| Formula | Space group | Case | Theory | Result |
|---|---|---|---|---|
| In2SnO | P63/mmc | - | optPBE-vdW | electronic density of states near the Fermi level (within about 0.2 eV) 0.370 states/eV per atom |
| Fe$_{3}$Ir | P4/mmm, tetragonal | +3.6% biaxial strain in the (001) plane | PBEsol+SOC | electronic density of states near the Fermi level (within about 0.2 eV) 0.800 states/eV per atom; largest local spin magnetic moment μ$_{spin}$ 2.731 μ_B; max. abs. orbital moment on a single atom 0.101 μ_B |
| S$_{3}$Zr$_{2}$ | C2/m, monoclinic | -2.25% uniaxial strain along [100] | GFN1-xTB (tight binding) | electronic density of states near the Fermi level (within about 0.2 eV) 2.682 states/eV per atom; strain energy E$_{s}$ 1.880 meV/atom; axial stress under uniaxial loading (tensile positive) -1.308 GPa |
| Cu$_{3}$Ta | P6$_{3}$/mmc, hexagonal | - | SG4 | electronic density of states near the Fermi level (within about 0.2 eV) 0.803 states/eV per atom |
| Mo$_{2}$S$_{3}$Se$_{3}$Ta | Cm, monoclinic | - | rev-vdW-DF2 | electronic density of states near the Fermi level (within about 0.2 eV) 0.319 states/eV per atom |
| Co$_{3}$NiRu$_{3}$ | I4mm, tetragonal | -4.5% biaxial strain in the (001) plane | HSE06 | electronic density of states near the Fermi level (within about 0.2 eV) 0.460 states/eV per atom; largest local spin magnetic moment μ$_{spin}$ 2.133 μ_B |
| Ge$_{2}$Nb | I4/mmm, tetragonal | -1.5% biaxial strain in the (001) plane | r2SCAN+D3(BJ)-ATM+SOC | electronic density of states near the Fermi level (within about 0.2 eV) 0.277 states/eV per atom; ⟨v$_{F}$⟩ 7.458 10⁵ m/s; strain energy E$_{s}$ 8.307 meV/atom; average in-plane stress (σ$_{xx}$ + σ$_{yy}$)/2 (tensile > 0) -5.551 GPa |
| Cu$_{2}$EuGa$_{2}$ | P4/nmm, tetragonal | - | HSE12 | electronic density of states near the Fermi level (within about 0.2 eV) 0.392 states/eV per atom; spin polarization around the Fermi energy -1.95 %; largest local spin magnetic moment μ$_{spin}$ 6.995 μ_B |
| Al$_{2}$Lu$_{3}$NSc$_{3}$ | Fmm2, orthorhombic | - | HSE06 | electronic density of states near the Fermi level (within about 0.2 eV) 0.726 states/eV per atom |
| ordered Mg$_{3}$In$_{0.5}$Al$_{0.5}$ | P4/mmm, tetragonal | - | TPSS | electronic density of states near the Fermi level (within about 0.2 eV) 0.393 states/eV per atom |
| CoMoNi$_{2}$Si$_{5}$ | Imm2, orthorhombic | +2% biaxial strain in the (100) plane | PBEsol | electronic density of states near the Fermi level (within about 0.2 eV) 0.581 states/eV per atom; strain energy E$_{s}$ 10.25 meV/atom; average in-plane stress (σ$_{xx}$ + σ$_{yy}$)/2 (tensile > 0) 6.039 GPa |
| H$_{2}$HfTe$_{2}$ | C2/m, monoclinic | - | r2SCAN+D3(BJ) | electronic density of states near the Fermi level (within about 0.2 eV) 0.116 states/eV per atom; arithmetic mean of the Voigt and Reuss shear moduli 10.20 GPa; polycrystalline Young's modulus (Hill) 24.00 GPa; polycrystalline Poisson's ratio ν (Hill average) 0.177 |